Crystal  Space group  System  Functional  Remark  Result
CoSi  P2<sub>1</sub>3, no. 198  unsupported (100) film with a thickness of 1.75 nm, made, thickness: 32 atomic layers, both terminations: Co/Si, cut 0.87 Å above the next Co/Si layer, top-face adsorbate: O (ordered, 5.2 atoms/nm²), T: 300 K, current: in-plane <100> axis of lower conductance  r2SCAN  not checked against measurements; magnetic here, unlike the bulk, perhaps spuriously  ballistic conductance per width (Fermi level shifted by -0.2 eV) 4.01 G₀/nm; ballistic conductance per width (Fermi level shifted by -0.1 eV) 2.79 G₀/nm; ballistic conductance per width (Fermi level shifted by +0.1 eV) 2.97 G₀/nm; ballistic conductance per width (Fermi level shifted by +0.2 eV) 3.50 G₀/nm
TaN  Fm-3m, no. 225  unsupported (111) film with a thickness of 1.91 nm, made, conduction along [1-21] at 300 K, 15 layers of atoms, each face ending in tantalum  PBEsol + non-self-consistent spin-orbit coupling on rescaled r2SCAN geometries  not checked against measurements  ballistic conductance per width 21.6 G₀/nm; ballistic conductance per cross-sectional area 0.882 ×10¹⁵ S/m²; ratio to the bulk's ballistic conductance per area 0.556; ratio to the bulk's conductivity (at the same constant relaxation time) 0.371